First-principles data

HSE06 hybrid DFT gives tetragonal Sn3Bi (I-42d) (remark: doubtful: it includes the strain energy of another functional's geometry) an energy of formation of 0.1 eV/atom.